| formula | system | method | remark | shortest distance from the molecule's C to the surface's Ti [Å] | height of the precursor's Ru above the undisturbed layer's top heavy atom [Å] | net Bader charge of the adsorbed molecule [e] |
|---|---|---|---|---|---|---|
| bare TiN(100) | bis(ethylcyclopentadienyl)ruthenium adsorbed on a full inhibitor layer of 1,2-ethanedithiol (bound by ethanedithiol → C2H5S2* + ½ H2; 3.4 per nm²), less one molecule per cell,, 1.78 nm² cell | r2SCAN+rVV10 | the reference layer relaxed to a lower form | 2.83 | 0.9 | -0.06 |